formula  case  method  remark  result
amorphous gallium zinc oxide with an atomic Ga:Zn ratio of 1:5  Zn atom (bonded to 4 O at 1.89 to 2.20 Å), defect-free, melt-quenched sample 3  DFT-r2SCAN  such values missed their lab check; a learned potential made the glass; the sign means little, as η is near 1  ⁶⁷Zn NQCC (C_Q) 27.7 MHz; electric-field-gradient (EFG) asymmetry η 0.90
amorphous In-Zn oxide (In:Zn = 1:2)  Zn atom (bonded to 3 O; to 4 O without the defect; 2.65 Å from the defect) at an O vacancy (charge +2; the missing O was bonded to 2 In and 2 Zn; nearest metals Zn at 2.2 Å, In at 2.5 Å, Zn at 2.6 Å, In at 2.6 Å and Zn at 3.3 Å)  LAK on r2SCAN geometries  such values missed their lab check; a learned potential made the glass  ⁶⁷Zn NQCC (C_Q) 58.1 MHz
amorphous indium zinc oxide with an atomic In:Zn ratio of 1:5  Zn atom (bonded to 4 O; 3.05 Å from the defect) at interstitial H (charge +1; as a hydroxyl; nearest metals Zn at 2.4 Å, Zn at 2.4 Å, Zn at 2.5 Å, Zn at 2.8 Å and Zn at 2.8 Å)  HSE06 on r2SCAN geometries  such values missed their lab check; a learned potential made the glass  ⁶⁷Zn NQCC (C_Q) 29.6 MHz
amorphous InGaZnO_x (In/Ga/Zn molar ratio 1/3/6)  Zn atom (bonded to 4 O; 2.54 Å from the defect) at interstitial H (charge -1; as a hydroxyl; nearest metals Ga at 2.5 Å, Zn at 2.5 Å, In at 3.0 Å, In at 3.0 Å and Ga at 3.0 Å)  DFT-r2SCAN  such values missed their lab check; a learned potential made the glass; it may ionize in a larger cell; metals trap two of the electrons, and in HSE06 such forms are almost never as stable as charge +1  ⁶⁷Zn NQCC (C_Q) -22.9 MHz; electric-field-gradient (EFG) asymmetry η 0.69
amorphous indium zinc oxide with an atomic In:Zn ratio of 1:3  Zn atom (with a share of the trapped electrons; neighbours O at 2.06 and 2.08 Å; H at 1.60 Å; nearest metal Zn at 2.61 Å; 1.48 Å from the defect) at an O vacancy with one H 2.5 Å away (charge -1; as H on metal; the missing O was bonded to 1 In and 3 Zn; the metals nearest to the vacant site are Zn at 1.5 Å, Zn at 1.7 Å, In at 2.1 Å, Zn at 2.1 Å and Zn at 3.1 Å)  DFT-r2SCAN  such values missed their lab check; a learned potential made the glass; it may ionize in a larger cell; metals trap two of the electrons, and in HSE06 such forms are almost never as stable as charge +1; the sign means little, as η is near 1  ⁶⁷Zn NQCC (C_Q) -18.2 MHz; electric-field-gradient (EFG) asymmetry η 0.98
amorphous InGaZnO_x (In/Ga/Zn molar ratio 2/1/3)  Zn atom (bonded to 5 O at 1.98 to 2.20 Å), defect-free, melt-quenched sample 4  HSE06 on r2SCAN geometries  such values missed their lab check; a learned potential made the glass  ⁶⁷Zn NQCC (C_Q) -13.5 MHz